rupture of the silicon–carbon bond of the low-k organosilicate model compound Si(OH)3-CH3 by the combined action of HF and H3O⁺ in an aqueous medium, 3 further explicit waters, etchant at 1 mol/L, its parts already together, an alternative to the lowest path found, dissociative path | ωB97M-V/C-PCM//B3LYP-D4 (remark: this method missed its lab check) | activation free energy at 25 °C (largest rise from the reactants or any earlier minimum) 162.3 kJ mol⁻¹
the aqueous cleavage of the Si-N bond of SiF3-NHSi(OH)3 (a cluster model of silicon nitride) by HF2⁻, 3 further explicit waters, etchant at 1 mol/L, associative path | r2SCAN-D4/SMD//B3LYP-D4 (remark: this method missed its lab check; ωB97M-V's Si-N barriers are far below those from measured etch rates) | activation free energy at 25 °C (largest rise from the reactants or any earlier minimum) 24.2 kJ mol⁻¹ | common logarithm of the transition-state theory (TST) rate per bond per second in 1 molar etchant at 25 °C 8.5